[DD-RSH-CAM] ordered Ga₀.₈₇₅Al₀.₁₂₅As (F-43m), iridium substitutional on aluminum, an ordered alloy: nearest-neighbour Ir–As distance, charge state +2 = 2.35 Å, displacement of Ir from the lattice site in charge state +2 = 0.06 Å, nearest-neighbour Ir–As distance, charge state +1 = 2.36 Å, displacement of Ir from the lattice site in charge state +1 = 0.02 Å, nearest-neighbour Ir–As distance, charge state 0 = 2.36 Å, displacement of Ir from the lattice site in charge state 0 = 0.17 Å